CrO3 in #40 by r2SCAN and r2SCAN+rVV10 => electronic permittivity 4.04, ionic permittivity 2.40, refractive index 2.01, birefringence 0.450, reflectance below the gap 0.113, electronic polarisability 6.60 Å³ per formula unit [experimental value: CrO3 (Ama2): refractive index 1.722 (film, at 248 nm)]
AlAs2K2Na in #72 by r2SCAN+rVV10 => mean phonon frequency (K) 107 cm-1, mean phonon frequency (Na) 182 cm-1, mean phonon frequency (Al) 270 cm-1, mean phonon frequency (As) 136 cm-1
AsInTe3 in #11 by r2SCAN+SOC (remark: The undoped crystal's own electrons and holes change the coefficient by 10 μV/K or more up to 10²⁰ per cm³ at 300 K, up to 10²¹ at 600 K and up to 10²¹ at 900 K, and the second set's often at heavier doping and lower temperature too. Those values, of which some even have their sign reversed, hang on the overlap, and on giving electrons and holes the same relaxation time. r2SCAN can close a real gap. HSE06 gives these bands a gap of 0.09 eV) => undoped Seebeck coefficient (third, 300 K) 129 μV/K, undoped Seebeck coefficient (third, 600 K) 84 μV/K, undoped Seebeck coefficient (third, 900 K) 10 μV/K
Sr3Ga2N4 in Pnna by r²SCAN => rms displacement along one axis at 298 K (Sr) 0.093 Å, rms displacement along one axis at 298 K (Ga) 0.073 Å, rms displacement along one axis at 298 K (N) 0.091 Å
Cu6S8SnW in #216, holes by HSE06+SOC => Seebeck coefficient at 600 K (doping 1e+18 per cm³) 711 μV/K, Seebeck coefficient at 600 K (doping 1e+19 per cm³) 513 μV/K, Seebeck coefficient at 600 K (doping 1e+20 per cm³) 316 μV/K, Seebeck coefficient at 600 K (doping 1e+21 per cm³) 137 μV/K
Sr3B2S6 in C2/c by r²SCAN => rms displacement at 298 K (S, a) 0.116 Å, rms displacement at 298 K (S, b) 0.099 Å, rms displacement at 298 K (S, c) 0.107 Å
Li3TaO4 in P2/c, electrons by r2SCAN+SOC => Seebeck coefficient at 300 K (doping 1e+18 per cm³) -721 μV/K, Seebeck coefficient at 300 K (doping 1e+19 per cm³) -523 μV/K, Seebeck coefficient at 300 K (doping 1e+20 per cm³) -325 μV/K, Seebeck coefficient at 300 K (doping 1e+21 per cm³) -133 μV/K
AlS5ScSr2 in #36, at 600 K by r²SCAN => median speed (heat carriers along the best direction) 1.6 km/s, median lifetime (heat carriers along the best direction) 2.0 ps
Ba3Ho4O9 in #155 by r²SCAN => largest longitudinal e 0.05 C/m², largest longitudinal d 0.3 pC/N, largest shear d 4.3 pC/N, size of hydrostatic d 0.0 pC/N, largest longitudinal g 1.6 mV m/N, largest thickness coupling k2 0.0 %
A15 Mo3Os by PBEsol+SOC => superconducting temperature at other mu star (0.10) 18 K, superconducting temperature at other mu star (0.16) 14 K
O5Se2Sr in #2, at 600 K by r²SCAN => median free path (heat carriers) 8.5 nm, median speed (heat carriers) 2.1 km/s, median lifetime (heat carriers) 3.7 ps
La2MoO8Si in #14, at 600 K by r²SCAN => lattice thermal conductivity within one 100 nm grain (a) 1.1 W/(m K), lattice thermal conductivity within one 100 nm grain (b) 1.1 W/(m K), lattice thermal conductivity within one 100 nm grain (c) 1.3 W/(m K)